At the r2SCAN with HSE06 band edges level, the Se vacancy in defect chalcopyrite ZnGa$_{2}$Se$_{4}$ [I$\bar{4}$, #82] shows a (0/2+) defect level above the top of the valence band of 0.85 eV, a (0/2+) defect level below the bottom of the conduction band of 1.67 eV, a (2-/0) defect level above the top of the valence band of 2.06 eV and a (2-/0) defect level below the bottom of the conduction band of 0.46 eV.